DFT results

Calculations on an ordered alloy with Ti on 1 of 16 Si sites in Si [Fd-3m] (neutral Si15Ti cell of symmetry F-43m, in shear on (111) along [11-2], other stresses relaxed) with r2SCAN (remark: the structure may change to another form before the highest stress) yield a τ_true at shear strain γ = 28% of 5.99 GPa.
Calculations on ligand dissociation MoO2(acac)* → acac* + MoO2* on the (321) facet of Mo (acac: acetylacetonate) with optB88-vdW//rev-vdW-DF2 (remark: this method puts whole depositions too far uphill) yield an energy change of the surface reaction, each species adsorbed on its own of -0.88 eV.
With r2SCAN, we obtain for a Ga atom (bonded to 4 O at 1.79 to 1.90 Å) in amorphous phase of In-Ga-Zn-O with 1:1:4 cation stoichiometry (no defects, quench #4) (remark: such values missed their lab check; a learned potential made the glass; the sign means little, as η is near 1) a NQCC C_Q for Ga-71 of 14.3 MHz and an asymmetry parameter η of the electric field gradient tensor of 0.99.
Calculations on an H atom (neighbours Zn at 1.79 Å (which has 4 O), In at 2.06 Å (4 O); nearest O at 2.43 and 2.52 Å) with the most spin in its sphere at interstitial H (charge 0; as H on metal; nearest metals Zn at 1.8 Å, In at 2.1 Å, In at 2.7 Å, Ga at 3.2 Å and In at 3.5 Å) in a-InGaZnO4 model prepared by cooling at 270 K/ps with HSE06 on r2SCAN geometries (remark: a learned potential made the glass; the structure isn't a minimum in HSE06; this form is never the stable one in HSE06) yield an A_iso(¹H) of 785 MHz, a ¹H hyperfine interaction along the principal axis of weakest coupling of 782 MHz, an A_mid(¹H) (hyperfine principal value of intermediate magnitude) of 784 MHz and a ¹H hyperfine interaction along the principal axis of strongest coupling of 789 MHz.
With r2SCAN, we obtain for the Al vacancy on Al/Lu-terminated L12 Al3Lu(111) (ideal cut) (remark: not checked against measurements; this ideal face wouldn't be stable in equilibrium) an effective formation energy at 300 °C relative to the stoichiometric bulk crystal of 0.71 eV.
Calculations on the etch step (*O)3Si(CH3) + HF(g) → (*O)2SiF(CH3) + *OH (HF breaking the Si-O back bond) on amorphous SiO2 slab with 4.1 Si-bound CH3 groups per nm² of surface (initial coordination shell of the reacting Si: 3 O at 1.61, 1.64 and 1.66 Å plus 1 C at 1.84 Å, scissile bond 1.66 Å, supercell area 1.45 nm²) with r2SCAN+rVV10 (remark: not checked against measurements; one patch of a glass that a learned potential made; one site of one small amorphous model) yield a binding energy of the reactant to the surface (negative if bound) of -0.44 eV and a reaction energy from separated reactants to product at the most favorable site found of -1.86 eV.
With r2SCAN ΔSCF on r2SCAN+rVV10 geometries, we obtain for a surface Hf atom (bonded to 6 O, and to O of the adsorbate; 2.0 Å below the adsorbate-free surface's top heavy atom) beside reacted SiMe3(OMe) (split into C3H9Si (on O) and CH3O (on Hf)) on OH-terminated m-HfO2(-111) (terminal OH: 2.3 nm⁻², bridging OH: 2.3 nm⁻²) (θ = 0.76 nm⁻²) (remark: its lab check passed, but had no case like this; its calibration, in a metal, may not carry over; other products may be lower; less sure for a transition metal in a compound) a binding energy E_b of the hafnium 4f7/2 level with respect to the vacuum level of the surface without adsorbates (calibrated to one measured line) of 21.17 eV.
Calculations on the ligand-exchange pathway from NbBr5 + BH3 to NbHBr4 + BH2Br in the gas phase with ωB97X-D3(BJ) yield a d(Nb–H) of the new bond in the first product of 1.69 Å, a BO_Mayer(Nb–H) of the new bond in product 1 of 0.94, a Hirshfeld partial charge on the Nb atom of the first product of 0.59 e, a distance between the newly bonded B and Br atoms in the second product of 1.89 Å, a Mayer bond index for the B-Br bond formed in the second product of 1.34 and a net charge on B in the second product from Hirshfeld population analysis of 0.15 e.
Calculations on the loss of H⁺ from [Al(C4H5O6)(H2O)4]²⁺ to form [Al(C4H4O6)(H2O)4]⁺ in aqueous solution (ligand, in any protonation state: L-tartrate) with PBE0-D3(BJ)/SMD//B3LYP-D4 with no outer waters and a literature proton hydration energy (remark: the same calculation in ωB97M-V/SMD missed its lab check; the method's mean absolute error on like measurements is 4.1 log units) yield a pK_a at 25 °C of -3.7.
Calculations on an atomic F overlayer on Si-terminated IrSi(011), with axes b < a < c (supercell area of 1.57 nm²) with optB88-vdW//rev-vdW-DF2 (remark: not checked against measurements; the surface itself rearranges; lies above a mixture of thinner and denser layers in rev-vdW-DF2; may be far too high, as forms that rebuild the surface were set aside) yield an E_form per adsorbate (mean, 10.2 nm⁻², F2(g) reference) of -3.67 eV.
Calculations on the stack of fcc copper (111) topped by C40-phase NbSi2 (0001) (bottom layer named first, 4:1 surface-cell coincidence, residual strain ≤ 2.7%, close-packed rows at 28° to those of the preceding crystal) with r2SCAN (remark: an idealized interface) yield an interfacial layer separation between the bottom Cu and the top NbSi2 of 2.11 Å, an interfacial Cu-Si bond length (shortest), lower Cu and upper NbSi2 of 2.39 Å and an interfacial Cu-Nb bond length (shortest), lower Cu and upper NbSi2 of 2.51 Å.
Calculations on the surface reaction CF2_ads → CF_ads + F_ads on single-crystal Ru(0001) with harmonic transition-state theory on r2SCAN+rVV10//rev-vdW-DF2 (remark: the same calculation in rev-vdW-DF2 missed its lab check on barriers) yield a log10(k_1/s⁻¹), forward step, T = 200 °C of 11.8, a log10(k_1/s⁻¹), forward step, T = 300 °C of 12.0, a log10(k_1/s⁻¹), forward step, T = 400 °C of 12.1 and a log10 of the backward rate constant in site⁻¹ s⁻¹ at 300 °C and unit coverages of -0.6.
Calculations on Mo-substitutional S in freestanding ML 2H-MoS2 with dielectric-dependent range-separated hybrid r2SCAN (remark: such values missed their lab check) yield a (1+/0) defect level above the top of the valence band of 0.56 eV, a donor ionization energy (1+/0) of 2.19 eV, an ε(+1/0) vs. vacuum of -6.10 eV, an acceptor ionization energy (0/1−) of 1.84 eV, a (0/1−) defect level below the bottom of the conduction band of 0.91 eV and an ε(0/-1) vs. vacuum of -4.82 eV.
Calculations on the gas-phase dissociative ionization e⁻ + NEt2 → CH3CH2NCH2⁺ + CH3 + 2 e⁻ (parent molecule: diethylaminyl radical) with PBE0-D3(BJ)//ωB97X-D3(BJ) (remark: not checked against measurements) yield a 0 K thermochemical limit for the reaction of 9.84 eV.
Calculations on Al-site W (W_Al) in 2H-AlN with r2SCAN with HSE06 band edges yield a most positive stable charge of 3 e and a lower end of the stable charge-state range of -2 e.
With r2SCAN, we obtain for an O atom (bonded to 1 In and 2 Ga; to 3 Ga without the defect; 1.90 Å from the defect) at an O vacancy (charge +2; the missing O was bonded to 2 In and 1 Ga; nearest metals In at 2.1 Å, In at 2.4 Å, Ga at 2.6 Å, Ga at 3.6 Å and In at 3.7 Å) in amorphous indium gallium oxide with an atomic In:Ga ratio of 1:1 (remark: not checked against measurements; a learned potential made the glass; includes a lasting rearrangement of the glass; without the cell's charged background, about 0.2 eV higher per unit of positive charge; with the core hole its sign may differ) an initial-state O 1s core-level binding energy shift relative to the O average in the defect-free film of -0.04 eV and an initial-state oxygen 1s core-electron binding energy minus that of the same atom without the defect of -0.19 eV.
Calculations on a shorted FeCAP made of (001)-oriented Pca21 Hf0.5Zr0.5O2 and (111)-oriented, titanium-terminated TiN electrodes (8 cation planes thick, ordered alloy, rock-salt TiN strained to fit the film, abrupt single-domain model, polarization counted from cubic fluorite, with 1 O removed for each outermost cation at its top interface, polarized away from the top interface, planes counted from the interface that the polarization points away from) with r2SCAN+rVV10 (remark: not checked against measurements; the film became distorted at an interface) yield a g(E_F) for cation layer 7 of 0.057 per eV per cation and a g(E_F) for cation layer 8 of 0.33 per eV per cation.
With r2SCAN, we obtain for a Zn atom (bonded to 4 O at 1.94 to 2.10 Å) in amorphous phase of In-Ga-Zn-O with 2:2:1 cation stoichiometry (no defects, quench #1) (remark: such values missed their lab check; a learned potential made the glass; the sign means little, as η is near 1) a ⁶⁷Zn quadrupole coupling C_Q (eQV_zz/h) of -11.9 MHz and an asymmetry parameter η of the electric field gradient tensor of 0.96.
With r2SCAN+rVV10, we obtain for the reaction Zn-O + H2O → Zn-OH + H-O of one molecule with one Zn-O bond in a-Zn2SiO4 (at one 2.07 Å bond picked as typical, with the attacked Zn bonded to 5 O, and the leaving O to 1 Si and 3 Zn at angles of 96°, 117° and 121° to the bond, with the molecule beside it, before it reacts) (remark: a learned potential made the glass; other bonds change too) a separation between the Zn under attack and the departing O of 3.42 Å, a Zn–O distance (attacked atom to the molecule's O) of 2.04 Å, a distance d(O–H) between the molecule's O and the H being transferred of 1.02 Å and a separation between the departing oxygen and the hydrogen being transferred of 1.46 Å.
Calculations on the reaction N-H* + Hf(MeCp)2Me(OMe) → N-Hf(MeCp)2Me* + MeOH (Hf(MeCp)2Me(OMe) = methoxo(methyl)bis(methylcyclopentadienyl)hafnium) at a full inhibitor layer of butanal (bound by butanal → C4H8O*; 0.9 per nm²) on amorphous Si3N4 surface with 4.3 NH2 nm⁻² and 4.3 NH nm⁻² (surface cell area 1.16 nm²) with r2SCAN+rVV10 (remark: one patch of a glass that a learned potential made; the slab has a lower form) yield a r‡(H–O) for the reacting atoms of 1.15 Å, a r‡(Hf–N) for the reacting atoms of 2.36 Å, a r‡(N–H) for the reacting atoms of 1.33 Å and a r‡(Hf–O) for the reacting atoms of 2.41 Å.
With ωB97M-V/SMD//B3LYP-D4, we obtain for the aqueous-phase reaction Ge(SiH3)2(OH)-GeH3 + F⁻ (Ge–Ge cleavage, SiGe cluster model) (explicit solvation by 3 extra waters, 1 molar etchant, direct channel, not via an adduct) (remark: this method missed its lab check; the change with temperature is unreliable; ωB97M-V's barriers for Ge and SiGe are far above those from measured etch rates) a Gibbs energy of activation at 80 °C taken as the largest increase from the reactants or any preceding minimum of 141.1 kJ mol⁻¹ and a log₁₀(k_TST/s⁻¹) per bond (80 °C, [etchant] = 1 M) of -8.0.
Calculations on subsurface interstitial F under the Al/Sc-terminated Al3Sc(111) surface (the most weakly bound atom of an adsorbed layer of 4.6 F atoms/nm² (4 per cell), with the others left on the surface, most stable site 2.15 to 4.3 Å deep) with r2SCAN+rVV10 on rescaled rev-vdW-DF2 geometries (remark: the same calculation in rev-vdW-DF2 missed its lab check on pure metals) yield a relative energy (on-surface fluorine taken as zero) of 2.46 eV.
Calculations on the gas-phase reaction SiCl4 + H2S → SiCl3(SH) + HCl with r2SCAN-D4//PBE0-D3(BJ) (remark: not checked against measurements; the barrier from the reactants' complex may be much higher) yield a single-step enthalpy of the transition state relative to separated reactants at 298 K of 139.9 kJ mol⁻¹.
Calculations on B on W's site in amorphous WN (mean over sites) with r2SCAN (remark: a learned potential made the glass) yield a Bader effective charge of B, positive for electron loss of 1.67 e, an atoms-in-molecules (AIM) volume of B of 4.1 Å³, a magnetic moment on B of 0.0 μ_B and a nearest-neighbour distance from B of 1.45 Å.
With r2SCAN, we obtain for Sb-site C (C_Sb) in GaSb-I (in the q = -1 charge state) a C off-centering distance d_off of 0.00 Å.
Calculations on Ta-site Sc (Sc_Ta) in B-Ta2O5 [#15] with HSE06 yield a closest scandium–oxygen distance, charge state 0 of 1.95 Å, a Sc dopant offset from the lattice site at q = 0 of 0.23 Å, a closest scandium–oxygen distance, charge state -2 of 1.96 Å and a Sc dopant offset from the lattice site at q = -2 of 0.03 Å.
With r2SCAN, we obtain for In-site Hf (Hf_In) in ZB InAs (in the q = +1 charge state) (remark: the host's gap nearly or wholly closes in this functional) a direction-independent on-site spring constant k of hafnium of 12.8 eV/Å².
Calculations on Ti-site Ru (Ru_Ti) in tausonite (SrTiO3) (growth conditions chosen to minimise the dopant's formation energy, chemical potentials of 0 eV (Ru) and -6.88 eV (Ti) referenced to the elements) with r2SCAN with HSE06 band edges (remark: not converged with the cell's size; not checked against measurements) yield a formation energy at the VBM for charge state +4 of -4.38 eV.
Calculations on the formation of GeF2(GeH3)2 and H2 from HF and GeHF(GeH3)2 in aqueous solution (purely implicit solvation in pure water, undissociated molecules at 1 M) with ωB97M-V/SMD//B3LYP-D4 (remark: checked against only a few measurements; the continuum hydrates HF too weakly) yield a Gibbs free energy change for the reaction at 25 °C of -46.9 kJ mol⁻¹ and a reaction electronic energy of -43.3 kJ mol⁻¹.
Calculations on gaseous MnCp2 (name: bis(cyclopentadienyl)manganese) with PBE0-D3(BJ)//ωB97X-D3(BJ) (remark: not checked against measurements; the double hybrid and the other functionals disagree; a ground state's spin is unsure) yield an electron affinity E(optimized neutral) − E(optimized anion) of 0.42 eV.
With CCSD(T)//ωB97X-D3(BJ), we obtain for the gas-phase dissociative ionization e⁻ + RhCp(CO) → Rh(CO) + Cp⁺ + 2 e⁻ (remark: not checked against measurements; some of this molecule's thresholds have a large triples correction; a ground state's spin is unsure) a 0 K thermochemical limit for the reaction of 11.62 eV.
With RPBE ΔSCF on r2SCAN+rVV10 geometries, we obtain for an O atom (bonded to 2 O) of intact adsorbed O3 on pristine TiN(100) (θ = 0.86 nm⁻²) (remark: its lab check passed, but had no case like this; at best metastable, as a reacted form is lower) a binding energy of the O 1s photoemission line (zero at the Fermi level, calibrated using one measured line) of 532.80 eV.